formula  space group  method  G [GPa]  Young's modulus [GPa]  Poisson's ratio σ  ρ [g/cm3]  bulk modulus under hydrostatic loading [GPa]  universal elastic anisotropy index
Zn₂CuSr₂  C2/m  r2SCAN  14.2  37.3  0.32  4.61  33.1  0.28
La₆P₃Se₂S  C2/m  r²SCAN+rVV10  44.6  113  0.26  5.63  78.4  1.3